DFT results

We ran HISS on a (0 0 1)-oriented surface of tetragonal AlFeGe (P4/nmm, No. 129) (21.9 Å film) (remark: doubtful: it includes the strain energy of another functional's geometry) and found that its γ_surf is 1.5 J m⁻².
When hexagonal NiPd₂Sc₃Sn₃ (P-62m, No. 189) is calculated with r2SCAN+SOC, the DOS within ~0.4 eV of EF is 0.348 states/eV per atom.